Computed values

With r2SCAN+D4, we obtain for α-MoTe2 a largest principal value of the r2SCAN BTE lattice thermal conductivity tensor at 300 K of 26.61 W/mK. With r2SCAN, we obtain for ZrSrN2 (space group R-3m, no. 166) (temperature: 300) a largest principal value of the r2SCAN BTE lattice thermal conductivity tensor at 300 K of 4.86 W/mK, a directionally averaged lattice thermal conductivity κl at 300 K for a monoisotopic composition (Peierls–Boltzmann equation, r2SCAN) of 4.48 W/mK, a 4ph scattering rate Γ_4ph normalised by the total rate for heat-carrying modes at 300 K (BTE with r2SCAN force constants) of 24.6 %, a Λ50 at 300 K (phonon BTE, r2SCAN) of 5.0 nm, a r2SCAN phonon thermal conductivity in the a direction at 300 K from Boltzmann transport theory of 4.86 W/mK and a lattice contribution to the thermal conductivity along b at 300 K (Boltzmann transport, r2SCAN meta-GGA) of 4.86 W/mK. With r2SCAN+rVV10, we obtain for InBeAsTe (space group R3m, no. 160) (temperature: 300) a largest principal value of the r2SCAN BTE lattice thermal conductivity tensor at 300 K of 15.93 W/mK, a directionally averaged lattice thermal conductivity κl at 300 K for a monoisotopic composition (Peierls–Boltzmann equation, r2SCAN) of 14.27 W/mK, a 4ph scattering rate Γ_4ph normalised by the total rate for heat-carrying modes at 300 K (BTE with r2SCAN force constants) of 15.8 %, a Λ50 at 300 K (phonon BTE, r2SCAN) of 105.4 nm, a r2SCAN phonon thermal conductivity in the a direction at 300 K from Boltzmann transport theory of 15.93 W/mK and a lattice contribution to the thermal conductivity along b at 300 K (Boltzmann transport, r2SCAN meta-GGA) of 15.93 W/mK. Calculations on Al4ZnON4 (space group P6_3mc, no. 186) with r2SCAN yield a largest principal value of the r2SCAN BTE lattice thermal conductivity tensor at 300 K of 85.08 W/mK.